Calculated properties

Formula, Space group, Case, Theory, Remark, Result
Sc6Se5S, C2/m, -, SevenNet-l3i5 (machine-learned potential), -, formation energy per atom -1.67 eV per atom
(010) monoclinic YLa5Sb6 surface, C2/m, 13.6 Å thick film, r²SCAN, -, electron work function 3.46 eV
LaYO2, R-3m, -, HSE, -, computed electronic band gap 0.00 eV
(001) tetragonal ULiN2 surface, I41/amd, 13.8 Å thick film, mBEEF, -, magnetic moment per atom 0.25 μB/atom
1T-palladium ditelluride, -, "Ca dopant on a Pd site, sublattice concentration 1/9", AM05, -, density of states within about 0.4 eV of the Fermi energy 0.529 states/eV per atom
hexagonal FeCa3N3, P63/m, "neutral N monovacancy, 28 atoms/cell", r²SCAN, doubtful, total spin moment ms of the cell 0.603 μ_B
cubic CoLiNa2H6, Fm-3m, -, SevenNet-l3i5 (machine-learned potential), without LO-TO splitting, ω_max(Γ) 1995 cm-1
tetragonal CuWTi, P4/nmm, -, GGA-PBEsol, -, density of states within about 0.4 eV of the Fermi energy 0.549 states/eV per atom; Voigt–Reuss–Hill shear modulus 93.54 GPa; E_Hill 242.5 GPa; stiffness matrix element C11 322.2 GPa; stiffness matrix element C12 154.3 GPa; stiffness matrix element C13 128.5 GPa